interstitial H near the a-HfO₂/a-InGaZn₄O₇ interface, host a-InGaZn₄O₇, depth from interface 2: 0.5 Å, bonded neighbors: 1 O at q = +1, 2 Zn at q = -1; TASK (remark: one site in one model; one charge is only metastable; the glass itself may hold the carrier; its depth differs with its charge; the same calculation in HSE06 missed its lab check); defect level (+1/-1) above EV of a-InGaZn₄O₇ 2.38 eV
Yb-doped polar orthorhombic ZrO₂ (Pca2₁) with Yb on 18.8% of cation sites and charge-compensating vacancies on 4.69% of O sites, zero stress, one Zr₂₆Yb₆O₆₁ SQS supercell, coherent switching path through the t-phase; HSE06 on r2SCAN+rVV10 geometries (remark: not checked against measurements; the polar phase is strongly distorted; the reversed state isn't stable); barrier toward the tetragonal phase 3.1 meV per formula unit
wurtzite ZnO with Na on 4.17% of the cation sites and In on 4.17% of the cation sites, stress-free, one quasi-random Zn44Na2In2O48 cell; r2SCAN+rVV10 (remark: this method missed its lab check); εxx^∞ (x ⊥ c) 4.41; ε∞,∥ 4.46
amorphous In-Ga-Zn oxide (In:Ga:Zn = 1:3:2), O atom (of a hydroxyl; neighbours Ga at 1.88 Å (which has 4 O), Zn at 1.97 Å (4 O), Zn at 2.39 Å (5 O); H at 0.981 Å; 0.98 Å from the defect) at interstitial H (charge +1; as a hydroxyl; nearest metals Ga at 2.3 Å, Zn at 2.4 Å, Zn at 2.7 Å, Zn at 2.7 Å and Ga at 3.2 Å), 1 eV broadening, energy scale calibrated to ZnO's measured peak; r2SCAN with half a core hole (remark: such values missed their lab check; a learned potential made the glass); oxygen K-edge XAS onset (0.25 Mb cross-section threshold) 534.55 eV; centroid energy of the O K-edge absorption spectrum between 528 and 548 eV 540.36 eV; position of the 1st of 2 absorption peaks at the O K edge 539.1 eV; energy of the 2nd of 2 peaks in the O K-edge XANES 543.5 eV